crystal & space group & method & remark & formation energy per atom [eV per atom] & experiment \\
\hline
ordered InTe$_{0.75}$S$_{0.25}$ & Pm, No. 6 & PBEsol & - & -0.31 & - \\
Zn$_{2}$N & Pnnm, No. 58 & PBEsol & - & 0.30 & - \\
Hg$_{3}$Sb$_{2}$AsP$_{3}$ & Cm, No. 8 & rVV10 & - & 0.09 & - \\
TaZr$_{2}$MoP$_{4}$ & Pmm2, No. 25 & PET-OMat-S (machine-learned potential) & - & -0.98 & - \\
CuAg$_{4}$In$_{3}$ & P$\bar{6}$m2, No. 187 & PBEsol & - & 0.11 & - \\
ordered Cs$_{0.25}$Rb$_{0.75}$I$_{2}$ & Cm, No. 8 & vdW-DF3-opt2 & - & -1.34 & - \\
BaZn$_{2}$Sn & R$\bar{3}$m, No. 166 & r²SCAN & - & -0.29 & - \\
ordered Sn$_{0.5}$Ge$_{0.125}$Si$_{0.375}$ & R3m, No. 160 & SCAN+rVV10 & doubtful: it includes the strain energy of another functional's geometry & 0.20 & - \\
Hf$_{3}$TiBi$_{2}$P$_{2}$ & P3m1, No. 156 & r²SCAN & - & -0.90 & - \\
Rb5AgSOTe & P4mm & PBEsol & - & -0.91 & - \\
MoNb2TaC4 & Pmm2 & PBEsol & - & -0.47 & - \\
ordered Zr$_{0.5}$Ti$_{1.5}$N & Amm2, No. 38 & r²SCAN & - & -1.41 & - \\
In2SeS & P2/m & LDA & doubtful: it relaxed to a cell whose proportions differ from the given one's by over 8% & -0.54 & - \\
SrCo$_{2}$Al$_{3}$ & P6/mmm, No. 191 & r²SCAN & - & -0.17 & - \\
BaHfAs$_{2}$O$_{8}$ & P$\bar{3}$, No. 147 & MACE-MPA-0+D3(BJ) (machine-learned potential) & - & -2.41 & - \\
Rb$_{2}$Li$_{2}$Cd$_{2}$SeS$_{3}$ & C2, No. 5 & PBEsol & - & -1.06 & - \\
Ag2GeS3 & Cmc21 & SevenNet-0 (machine-learned potential) & - & -0.24 & formation enthalpy = -198 kJ/mol (298 K, EMF) \\
CdVO$_{3}$ & Cmcm, No. 63 & SOGGA & - & -1.83 & - \\
Li2SrS2 & P-3m1 & PET-OMat-S (machine-learned potential) & - & -1.66 & - \\
Y$_{6}$InBiCO & F$\bar{4}$3m, No. 216 & BEEF-vdW & - & -1.02 & - \\
Ti$_{3}$VCN & Imm2, No. 44 & r2SCAN+SOC & doubtful: it includes the strain energy of another functional's geometry & -1.01 & - \\
Nb$_{2}$AlC & R$\bar{3}$m, No. 166 & PET-OMat-S (machine-learned potential) & - & -0.44 & - \\
ordered Hf$_{0.75}$Ti$_{0.25}$C & Pm$\bar{3}$m, No. 221 & PBEsol & - & -0.94 & - \\
MgV$_{4}$GaC$_{2}$ & P$\bar{6}$m2, No. 187 & PET-OMAD-S (machine-learned potential) & - & -0.45 & - \\
Ti$_{2}$MoNi & P4/mmm, No. 123 & r2SCAN+rVV10 & - & -0.26 & - \\
RbAg$_{3}$Se$_{2}$ & P$\bar{3}$m1, No. 164 & PBEsol & - & -0.37 & - \\
Rb$_{4}$PdPtH$_{4}$ & Cmmm, No. 65 & PBEsol & - & -0.24 & - \\
CdHg4SSeTe3 & Cm & r2SCAN+D3(BJ)-ATM & - & -0.29 & - \\
Cu$_{2}$As & P4/nmm, No. 129 & LDA & doubtful: it includes the strain energy of another functional's geometry & 0.02 & - \\
ScHfIrRh & F$\bar{4}$3m, No. 216 & BLYP+SOC & - & -1.07 & - \\
ZrSi$_{3}$C$_{4}$ & R3m, No. 160 & PBEsol & - & -0.08 & - \\
Zr$_{4}$SiGe$_{3}$Te$_{2}$Se$_{2}$ & Fmm2, No. 42 & MACE-MPA-0 (machine-learned potential) & doubtful: it relaxed to a cell whose proportions differ from the given one's by over 8% & -0.92 & - \\